First-principles data

Cd2Hg2SeS2Te in Pm, +1% uniaxial strain along [010] / DFT (r2SCAN) / longest distance from Te to its first shell of neighbours: 2.842 Å / mean transverse strain: -0.367 %
Zn$_6$HgSe$_3$Te$_4$ in R3m / hybrid DFT (HSE06) / volume: 27 Å³/atom